DFT results

At the DD-r²SCANH level, tetragonal SnLi<sub>2</sub>MgTe<sub>4</sub> (I-4, #82) shows a calculated electronic band gap of 2.4 eV.

According to hybrid DFT (HSE06), monoclinic Zr<sub>3</sub>HfSc (Cm, #8) ((001) in-plane biaxial strain of +2.4%) has a calculated electronic band gap of 0.0 eV.

At the r²SCAN0 level, orthorhombic AlInSc<sub>2</sub>N<sub>4</sub> (Cmmm, #65) ((100) in-plane biaxial strain of -1%) shows a calculated electronic band gap of 3.0 eV.

According to hybrid DFT (HSE06), tetragonal Al<sub>2</sub>Ga<sub>2</sub>InP<sub>5</sub> (I-4m2, #119) (cell parameters taken from InGa<sub>2</sub>Al<sub>2</sub>As<sub>5</sub>) has a calculated electronic band gap of 1.8 eV.

According to hybrid DFT (HSE06), AgPtNiZn (I-4m2) (on the lattice of MgPtNiZn) has a calculated electronic band gap of 0.0 eV.

According to DFT-PBEsol, rhombohedral Ge<sub>3</sub>C (R3m, #160) has a calculated electronic band gap of 0.0 eV.

According to hybrid DFT (HSE06), CaHgI2 (R-3m, no. 166) (+4.5% biaxial strain in (11-20), no Poisson relaxation) has a calculated electronic band gap of 4.2 eV.

At the hybrid DFT (HSE06) level, cubic InAg<sub>2</sub>Ti (Fm-3m, #225) shows a calculated electronic band gap of 0.0 eV.